[DD-RSH-CAM] Na₂CdGeO₄ [I-4, tetragonal]: calculated smallest valence-to-conduction band gap at the same k-point = 5.795 eV
[HSE06] Sn₂Ge₅Se₃Te₄ [Cm, monoclinic], +3% isotropic strain within the (100) plane: calculated E_gap = 0.33 eV
[GGA-PBEsol] AgCu₂Br₄ [P-42m, tetragonal], under an applied pressure of 1 GPa: reflectance at 589 nm = 8.165 %, index of refraction n for 589 nm light = 1.788, Im(ñ) at 589 nm = 0.124, index of refraction n for 193 nm light = 2.432, Im(ñ) at 193 nm = 0.896
[r²SCAN+SOC] Hf₃TiBi₂As₂ [P-3m1, trigonal], P-3m1 ordered phase, 0% dissimilar pairs: calculated E_gap = 0.00 eV